Crystal & Symmetry & Case & Functional & Remark & Result \\
\hline
clean GaAs(110) & - & N atom (bonded to 2 C, and to Ga of the surface) of intact adsorbed pyridine, coverage 0.74 × 10¹⁴ cm⁻² & r²SCAN ΔSCF on r²SCAN+rVV10 geometries & not checked against measurements & initial-state part of the N 1s shift (relative to N bonded to 2 C in gaseous pyridine) 2.66 eV \\
extra Ir atom in fluorosilicate glass (SiOF) with 7% F & - & averaged over the lowest-energy site in each cell & PBEsol on r²SCAN geometries & not checked against measurements; the glass is a bond-switching model; this method may prefer other sites & transition level ε(2+/1+) measured from the VBM 1.03 eV; transition level ε(1+/0) measured from the VBM 2.00 eV \\
intermediate in the aqueous cleavage of the Si-Si bond of Si(SiH3)(OH)2-SiH3 (a cluster model of silicon) by HF2⁻ with NH4⁺ & - & 3 further explicit waters, etchant at 1 mol/L, its parts already together, associative path; at this point: adduct & ωB97M-V/SMD//B3LYP-D4 & - & Wiberg index of the scissile Si–Si bond to the leaving group 0.92; IAO-derived charge of the silicon center 1.11 e; leaving Si atom charge (IAO) 0.30 e; Si–F Wiberg index for the newly created bond 0.32 \\
NbCl5 on hydroxylated α-cristobalite SiO2(101) with 4.9 Q3 silanols per nm² & - & molecular adsorbate, areal density 0.61 nm⁻² & r²SCAN+rVV10 & this method missed its lab check & E_ads (negative for stable adsorption) -1.08 eV \\
O vacancy near the amorphous SiO2/amorphous InGaZnO4 interface & - & 0.8 Å into the amorphous InGaZnO4 from interface 1, total charge +2, reaction: among the atoms of H in the O vacancy + H on a nearby anion, a step that breaks In-O, Zn-O, Zn-O, O-H and Si-H and forms Ga-O, In-O, Zn-O, O-H and Si-H & HISS & one path at one site in one model; an end point may not be fully relaxed; may include a change elsewhere in the stack; the path dips below its start; the reactants have a lower arrangement; not checked against measurements & reaction energy ΔEr (EFS − EIS) -0.73 eV \\
monolayer H-MoTe2 on a polar monolayer of CuInP2S6 & - & √3×√3 on 1×1 cells, rotated by 30°, the polar layer strained to fit, the polar layer's dipole towards H-MoTe2, which lies on its side with the Cu & r²SCAN+rVV10 & not checked against measurements & valence band offset (H-MoTe2's edge minus the polar layer's) 0.930 eV; valence band edge of H-MoTe2 relative to the vacuum below the polar layer -5.682 eV; conduction band offset (H-MoTe2's edge minus the polar layer's) -0.060 eV; conduction band edge of H-MoTe2 relative to the vacuum below the polar layer -4.491 eV \\
gas-phase InCl2(NiPr2) fragmenting into InCl(NiPr2) and atomic chlorine & - & - & B2GP-PLYP-D3(BJ)//ωB97X-D3(BJ) & not checked against measurements & dissociation energy at 0 K 3.73 eV \\
TaSi2 (tantalum disilicide) & P6222 & Co_Si center, element-rich limits at μi = μi(pure element) or where a vacancy formation energy reaches zero, other compounds neglected & optB86b-vdW on r²SCAN geometries & not checked against measurements & solution energy of Co under Ta-rich conditions, relative to bulk Co 0.18 eV; solution energy of Co under Si-rich conditions, relative to bulk Co 0.86 eV \\
InCl3 adsorbed on the hydroxylated (10-10) surface of wurtzite ZnO carrying 3.0 terminal OH, 3.0 bridging OH and 3.0 H2O per nm² & - & molecular adsorbate, areal density 0.75 nm⁻² & r²SCAN+rVV10 & not checked against measurements; counts from the monomer, though the vapour can be largely dimers; a bond of the surface opens & E_ads (negative for stable adsorption) -2.42 eV \\
o-Hf0.5Zr0.5O2 (Pca2₁, polar) & - & 0 GPa, Hf16Zr16O64 quasirandom supercell, single configuration, single domain, 1-axis on the long axis, 3-axis on the polarization vector as defined from cubic fluorite & HSE & not checked against measurements & piezoelectric charge coefficient (d33) -1.7 pm/V; piezoelectric charge coefficient (d31) -4.0 pm/V; piezoelectric charge coefficient (d32) -1.9 pm/V; piezoelectric charge coefficient (d15) -3.5 pm/V; piezoelectric charge coefficient (d24) 6.2 pm/V; d33,f (clamped film, along c) -3.32 pm/V \\
Ir/N/Ir sandwich with fcc (001) leads and an N coverage of 6.8 atoms/nm² & - & stacking from bottom to top, close-packed rows parallel & GGA-PBEsol & the same calculation in r2SCAN missed its lab check; an idealized interface & separation energy per unit area at the weakest plane 3.85 J/m2 \\
SiHI3 adsorbate on Mo5Si3(110), Si-terminated & - & - & r²SCAN+rVV10//rev-vdW-DF2 & the same calculation in rev-vdW-DF2 missed its lab check on binding energies & Gibbs free energy change on adsorption (harmonic) at 200 °C and 10 Pa 0.44 eV; Gibbs free energy change on adsorption (harmonic) at 300 °C and 10 Pa 0.71 eV; Gibbs free energy change on adsorption (harmonic) at 400 °C and 10 Pa 0.98 eV \\
diamond cubic silicon & Fd-3m & (Sb_Si–Se_Si) defect complex, charge +1, atom: Se with 3 Si at 2.40 Å, part of the defect & HSE06 ΔSCF on r²SCAN geometries & such values missed their lab check, which had only other elements; one k-point can split like atoms by about 0.3 eV; less sure, as charge may have moved towards the hole & Se 3d core-level binding energy shift relative to substitutional Se on the Si site in charge state 0 0.10 eV \\
isolated neutral Re–Pt diatomic system & - & lowest-lying state found, measured from the free-atom dissociation limit & scalar-relativistic Hartree-Fock & not checked against measurements; lacks spin-orbit coupling, which matters here & interaction potential at an internuclear distance of 1.8 Å 7.465 eV; interaction potential at an internuclear distance of 2 Å 2.465 eV; interaction potential at an internuclear distance of 2.2 Å 0.506 eV \\
aqueous conversion of [CuF2(OH)(H2O)]⁻ (square planar, doublet) to [CuF2(OH)]⁻ (T-shaped, doublet) & - & any H2O consumed or released counted as liquid water & LC-ωPBE-D3(BJ)/SMD//B3LYP-D4 with no outer waters & not checked against measurements & ΔG°(25 °C) 9.9 kJ mol⁻¹ \\
orthorhombic Hf0.5Zr0.5O2(100) slab supported on non-crystalline SiO2 & - & Hf atom (bonded to 7 O at 1.91 to 2.48 Å; 2.2 Å from the defect's centre; 1.1 Å into the orthorhombic Hf0.5Zr0.5O2 from the interface) at an O vacancy (charge +2; 1.8 Å into the orthorhombic Hf0.5Zr0.5O2 from the interface) in a stack & r²SCAN ΔSCF on HSE06 geometries & atoms' shifts narrowly missed their lab check; one small model of the interface; the alloy is an ordered stand-in; the frozen core made Hf's shifts 21% too large in test molecules & core-level Hf 4f binding-energy shift (relative to the mean line inside the orthorhombic Hf0.5Zr0.5O2 without the defect) 0.68 eV \\
NbAl3 & I4/mmm & (001) surface, outer planes as cut: Al2/AlNb/Al2/AlNb at depths of 0.0/2.2/4.3/6.5 Å, axes: 3.8 × 3.8 × 8.6 Å & optB88-vdW//rev-vdW-DF2 & not checked against measurements & workfunction 4.42 eV \\
Al2SiO5 (amorphous) & - & one H2O molecule, transition state at the bottleneck of one cell, in a ring of 4 Al, 2 Si and 6 O atoms, centered 1.54 Å from the nearest atom of the unperturbed glass, shortest contact H–O 1.48 Å & r²SCAN+rVV10 & a learned potential made the glass; bonds of the glass change; for the intact gas, which may also react with the glass; a lower path may be missing & guest harm. vib. freq. (7th highest, glass fixed) 530 cm-1; guest harm. vib. freq. (8th highest, glass fixed) 380 cm-1 \\
one O atom on free-standing pristine monolayer 1H-MoS2 & - & - & transition-state theory on r²SCAN+rVV10 & not checked against measurements; bonds of the sheet break open; rough, by a factor of ten or more; no tunnelling & log₁₀(k/s⁻¹) for through-sheet barrier crossing from the landing site at 25 °C -45.9; log10 of the prefactor for crossing the barrier through the sheet in s⁻¹ (from where it lands, 25 °C) 12.6; log₁₀(k/s⁻¹) for through-sheet barrier crossing from the landing site at 400 °C -13.4; log10 of the prefactor for crossing the barrier through the sheet in s⁻¹ (from where it lands, 400 °C) 12.5 \\
electron-induced fragmentation of a free Cr(OH) molecule into a singly charged chromium cation, neutral OH and 2 outgoing electrons & - & - & ωB97M-V//ωB97X-D3(BJ) & not checked against measurements & thermodynamic threshold energy at 0 K 10.41 eV \\
alpha-aluminum oxide & - & (F_O–V_Al) defect complex, lowest-energy configuration for each charge state & DD-r²SCAN & the supercell may bias an open shell's anisotropy; not checked against measurements & strain derivative of the defect formation energy, dE_f/dε, for biaxial tension in the (001) plane, q = -1, EF at the VBM -148 meV/%; rate of change of the formation energy with uniaxial-stress tensile strain along [100], q = -1, Fermi energy at the valence band edge, lowest value over orientations -56 meV/%; maximum strain derivative of the defect formation energy over orientations, uniaxial tension along [100], charge state -1, Fermi level at the VBM -45 meV/% \\
zincblende indium(III) phosphide & - & V_P center, net magnetization 0 μB (q = +1), 1 μB (q = 0) & DD-r²SCAN & one charge is never the lowest (negative U) & mass-weighted displacement ΔQ between charge states +1 and 0 6.81 amu^½ Å; ΔR_max between charge states +1 and 0 0.58 Å \\
gas-phase ligand-exchange reaction NbBr5 + AlH3 → NbHBr4 + AlH2Br & - & - & transition-state theory with Eckart tunneling on PBE0-D3(BJ)//ωB97X-D3(BJ) & not checked against measurements; in ωB97M-V at 300 °C it's limited by collisions, so only an upper bound; overstated, as the saddle lies below the reactants & log₁₀ of the rate coefficient in cm³ molecule⁻¹ s⁻¹ at 100 °C in the high-pressure limit -9.4; log₁₀ of the rate coefficient in cm³ molecule⁻¹ s⁻¹ at 200 °C in the high-pressure limit -9.3; log₁₀ of the rate coefficient in cm³ molecule⁻¹ s⁻¹ at 300 °C in the high-pressure limit -9.3; log₁₀ of the rate coefficient in cm³ molecule⁻¹ s⁻¹ at 400 °C in the high-pressure limit -9.3 \\
bare Co(0001) & - & C atom (bonded to H, C and N, and to Co of the surface; one of 2 alike) of intact adsorbed pyrrole, coverage 1.19 per nm² & RPBE ΔSCF on r²SCAN+rVV10 geometries & not checked against measurements & core-level C 1s binding-energy shift (relative to C bonded to H, N and C in gaseous pyrrole, after adding the adsorbate-free surface's work function) -0.57 eV \\
isolated neutral Mn–Tc diatomic system & - & lowest electronic state found, head-on collision, vs. center-of-mass energy & scalar-relativistic r²SCAN & not checked against measurements & minimum approach distance at an energy of 300 eV 0.795 Å; minimum approach distance at an energy of 1000 eV 0.596 Å; minimum approach distance at an energy of 3000 eV 0.4146 Å \\
t-ZrO2:Ga (P42/nmc) with 12.5% Ga on the cation sublattice and 3.12% charge-compensating V_O on the O sublattice & - & lattice-matched to the polar phase's (111) plane under +2% biaxial strain, own minimum-energy orientation, cation disorder from a single Zr28Ga4O62 SQS & r²SCAN+rVV10 & this method missed its lab check; the tetragonal cell is distorted, and is tetragonal only on average & tr(ε^S)/3 (static, relative) 30.5; static permittivity normal to the film at fixed strain, with its fourfold axis at about 55° to the film's normal 31.4; lowest principal clamped static permittivity ε^S 21.7; intermediate principal static κ at fixed strain 33.4; largest principal static dielectric constant at fixed strain 36.2 \\
beta-Si3N4 & P63/m & interstitial Ag, in its lowest form at each charge & r²SCAN & the supercell may bias an open shell's anisotropy; not checked against measurements & minimum principal component of the elastic dipole tensor for q = 0 (positive = expansive) 4.0 eV; P2 (q = 0), elastic dipole tensor eigenvalue with P1 ≤ P2 ≤ P3 (positive for expansion) 9.9 eV; P1 in the 0 charge state (elastic dipole principal values ordered P1 ≥ P2 ≥ P3, positive for dilatation of the crystal) 9.9 eV \\
w-aluminum nitride & - & (O_N–H_i) defect complex, charge 0, atom: Al with 1 H at 1.69 Å, 3 N at 1.89 to 1.94 Å and 1 O at 2.02 Å, 1.7 Å from the defect & PBEsol ΔSCF on r²SCAN geometries & such values missed their lab check, which had only other elements & ΔEB(Al 2p) relative to the perfect crystal 0.37 eV \\
interstitial hydrogen near the SiO2/Si(110) heterointerface & - & 5.2 Å into the amorphous SiO2 from interface 2, bonded to 1 O at charge +1, bonded to 1 Si at charge -1, Fermi level at the VBM of Si, against H2 molecules & HISS & one site in one model; a lower state of another sort isn't counted; not checked against measurements & ΔHf (q = 0) 2.36 eV \\
Ta2Se3 & P21/m & r2SCAN-relaxed structure, b < a < c & r²SCAN & - & ⟨vF⟩ 3.25 ×10⁵ m/s \\
an extra La atom in amorphous sp²-bonded BN & - & charge +1, mean over cells & r²SCAN & not checked against measurements; the glass is a bond-switching model; charge or spin leaves the guest in some cells; a lower path may be missing & migration barrier over 10 Å from the lowest-energy site 4.02 eV \\
Si2N2O on Si(001) & - & Si dangling bond (backed by three Si, a centre of the Pb family) near the interface, 0.9 Å into the Si from interface 1 & HSE & one site in one model; this method failed its lab check & effective correlation energy U (negative for negative-U behavior), charge state 0 0.97 eV \\